Formula & Symmetry & Theory & Remark & Highest-frequency Γ mode without LO–TO splitting [cm-1] \\
\hline
cubic scandium oxide (Sc₄O) & Pm3̄m & GGA-PBEsol & without LO-TO splitting & 344 \\
tetragonal Ni₂AuAl intermetallic & P4/mmm & HSE06 & without LO-TO splitting & 270 \\